Calculated properties

hybrid DFT (HSE06) run on m-HfO2, pair made of a substitutional Ti impurity at the Hf site and a substitutional Zr impurity at the Hf site, q = -1, S = 1/2, approximately C1 symmetry finished: net spin on all the Hf atoms = 0.01 electrons, net spin on all the O atoms = 0.08 electrons, net spin on all the Ti atoms = 0.90 electrons, net spin on all the Zr atoms = 0.00 electrons